{"formula": "Au3Ca2", "sg": "Immm, no. 71", "xc": "DFT-r2SCAN", "Au–Au nearest-neighbor distance [Å]": 2.78, "shortest Ca–Au bond length [Å]": 3.03}
{"formula": "WO2F2", "sg": "Pmc21, no. 26", "xc": "r²SCAN+rVV10", "shortest W–O bond length [Å]": 1.75, "shortest W–F bond length [Å]": 1.85}
{"formula": "CoSbS2", "sg": "R-3m", "xc": "DFT-r2SCAN", "shortest Co–S bond length [Å]": 2.25, "shortest Sb–S bond length [Å]": 2.73}
{"formula": "BiGaPt5", "sg": "P4/mmm, no. 123", "xc": "DFT-r2SCAN", "shortest Pt–Ga bond length [Å]": 2.74, "Pt–Pt nearest-neighbor distance [Å]": 2.74, "shortest Pt–Bi bond length [Å]": 2.81}
{"formula": "NiMg2Cl6", "sg": "C2/m, no. 12", "xc": "r²SCAN+U+rVV10", "shortest Ni–Cl bond length [Å]": 2.41, "shortest Mg–Cl bond length [Å]": 2.48}
{"formula": "Ti4Fe", "sg": "I4/m", "xc": "DFT-r2SCAN", "shortest Ti–Fe bond length [Å]": 2.56}
{"formula": "W2V3", "sg": "C2/m, no. 12", "xc": "DFT-r2SCAN", "shortest V–W bond length [Å]": 2.60}
{"formula": "skutterudite Os4ThP12", "xc": "DFT-r2SCAN", "P–P nearest-neighbor distance [Å]": 2.33, "shortest Os–P bond length [Å]": 2.36, "shortest Th–P bond length [Å]": 3.10}
{"formula": "Al5GaRu6", "sg": "Immm, no. 71", "xc": "DFT-r2SCAN", "shortest Ru–Al bond length [Å]": 2.57, "shortest Ru–Ga bond length [Å]": 2.58}
{"formula": "CuCaK2Br5", "sg": "Cmc21, no. 36", "xc": "r²SCAN+rVV10", "shortest Cu–Br bond length [Å]": 2.39, "shortest Ca–Br bond length [Å]": 2.84, "shortest K–Br bond length [Å]": 3.19}
{"formula": "TlNpSn2Cl8", "sg": "P-1", "xc": "r²SCAN+U", "shortest Sn–Cl bond length [Å]": 2.52, "shortest Np–Cl bond length [Å]": 2.74, "shortest Tl–Cl bond length [Å]": 3.17}
{"formula": "Bi4GeSe7", "sg": "P-3m1", "xc": "r²SCAN+rVV10", "shortest Ge–Se bond length [Å]": 2.84, "shortest Bi–Se bond length [Å]": 2.85}
{"formula": "NiLaBC", "sg": "P4/nmm, no. 129", "xc": "DFT-r2SCAN", "shortest B–C bond length [Å]": 1.48, "shortest Ni–B bond length [Å]": 2.16, "shortest La–C bond length [Å]": 2.69}
{"formula": "VCuRb2Te4", "sg": "Fddd, no. 70", "xc": "r²SCAN+rVV10", "shortest V–Te bond length [Å]": 2.51, "shortest Cu–Te bond length [Å]": 2.58, "shortest Rb–Te bond length [Å]": 3.66}
{"formula": "CuBi3SrS6", "sg": "Pmc21, no. 26", "xc": "DFT-r2SCAN", "shortest Cu–S bond length [Å]": 2.30, "shortest Bi–S bond length [Å]": 2.60, "shortest Sr–S bond length [Å]": 3.02}
{"formula": "ScMnTlBr6", "sg": "P-31c, no. 163", "xc": "r²SCAN+U+rVV10", "shortest Sc–Br bond length [Å]": 2.65, "shortest Mn–Br bond length [Å]": 2.69, "shortest Tl–Br bond length [Å]": 3.25}
{"formula": "Cs6H4S", "sg": "Cmcm, no. 63", "xc": "r²SCAN+rVV10", "shortest Cs–H bond length [Å]": 3.01, "shortest Cs–S bond length [Å]": 3.33}
{"formula": "ZrIrAl", "sg": "Amm2", "xc": "DFT-r2SCAN", "shortest Ir–Al bond length [Å]": 2.53, "shortest Zr–Ir bond length [Å]": 2.83, "Zr–Zr nearest-neighbor distance [Å]": 2.91}
{"formula": "RuC3O3Br2", "sg": "C2/m", "xc": "r²SCAN+rVV10", "shortest C–O bond length [Å]": 1.14, "shortest Ru–C bond length [Å]": 1.88, "shortest Ru–Br bond length [Å]": 2.57}
{"formula": "IrRu3", "sg": "P63/mmc, no. 194", "xc": "DFT-r2SCAN", "Ru–Ru nearest-neighbor distance [Å]": 2.65, "shortest Ru–Ir bond length [Å]": 2.66}
{"formula": "CrK2As2", "sg": "Ibam, no. 72", "xc": "r²SCAN+rVV10", "shortest Cr–As bond length [Å]": 2.40, "shortest K–As bond length [Å]": 3.34}
{"formula": "Al2ZnPd2Mg", "sg": "P-3m1, no. 164", "xc": "DFT-r2SCAN", "shortest Pd–Al bond length [Å]": 2.60, "shortest Mg–Zn bond length [Å]": 2.70}
{"formula": "AuYSe2", "sg": "P-421m, no. 113", "xc": "DFT-r2SCAN", "shortest Au–Se bond length [Å]": 2.70, "shortest Y–Se bond length [Å]": 2.82}
{"formula": "InRbO", "sg": "Cmcm, no. 63", "xc": "DFT-r2SCAN", "shortest In–O bond length [Å]": 2.19, "shortest Rb–O bond length [Å]": 2.86}
{"formula": "V3O4F2", "sg": "Pc, no. 7", "xc": "r²SCAN+U", "shortest V–O bond length [Å]": 1.74, "shortest V–F bond length [Å]": 2.07}
{"formula": "AuSi2As4", "sg": "I-42m", "xc": "DFT-r2SCAN", "shortest Si–As bond length [Å]": 2.36, "shortest Au–As bond length [Å]": 2.64}
{"formula": "CaLa3Ru", "sg": "Cm", "xc": "DFT-r2SCAN", "shortest La–Ru bond length [Å]": 2.64, "shortest Ca–Ru bond length [Å]": 3.01, "Ca–Ca nearest-neighbor distance [Å]": 3.94}
{"formula": "ZrNa2I6", "sg": "R-3, no. 148", "xc": "r²SCAN+rVV10", "shortest Zr–I bond length [Å]": 2.88, "shortest Na–I bond length [Å]": 3.15}
{"formula": "CuRb2Cl4", "sg": "Cmce, no. 64", "xc": "r²SCAN+U+rVV10", "shortest Cu–Cl bond length [Å]": 2.27, "shortest Rb–Cl bond length [Å]": 3.25}
{"formula": "AlAu6Ge2", "sg": "C2/m, no. 12", "xc": "DFT-r2SCAN", "shortest Au–Ge bond length [Å]": 2.64, "shortest Au–Al bond length [Å]": 2.70}
{"formula": "Cr2B3", "sg": "Cmcm", "xc": "DFT-r2SCAN", "B–B nearest-neighbor distance [Å]": 1.70, "shortest Cr–B bond length [Å]": 2.15}
{"formula": "Al5Ag5SrBa", "sg": "Amm2, no. 38", "xc": "DFT-r2SCAN", "shortest Ag–Al bond length [Å]": 2.63, "shortest Sr–Ag bond length [Å]": 3.37, "shortest Ba–Ag bond length [Å]": 3.47}